crystal	functional	remark	result
ZnSe1−xTex (x = 0.3125)/Ge heterostructure, strained to GaAs (110)	HSE06 + spin-orbit coupling	this method failed a lab check: barrier for electrons	electron barrier from the first layer into the second -0.238 eV
amorphous Nb0.9Ga0.1O2.4/InGaAs2 heterojunction	r2SCAN with hybrid band edges	a learned potential made the glass; this method failed its lab check	electron barrier 1.681 eV; hole barrier 3.207 eV